Task: estimate the transition-state theory on optB88-vdW//r2SCAN+rVV10 result for the reaction [C3H7O]* + HfCl4 → Cl* + [C3H7O]HfCl3 at a full inhibitor layer of isopropanol (bound by iPrOH + OH* → C3H7O* + H2O; 5.0 per nm²) on amorphous HfO2 with 6.7 OH/nm² (1.19 nm² surface unit cell, gas-phase pressure of 10 Pa) (remark: not checked against measurements; from a constrained structure, not a true saddle; one patch of a glass that a learned potential made; other bonds change too; the top may be a constrained point on the way into the layer; with estimated vibrations).
Answer: log10 of the site-normalised net rate (s⁻¹) at 150 °C, parallel reactions not considered -7.1, log10 of the site-normalised net rate (s⁻¹) at 250 °C, parallel reactions not considered -6.0 and log10 of the site-normalised net rate (s⁻¹) at 350 °C, parallel reactions not considered -5.2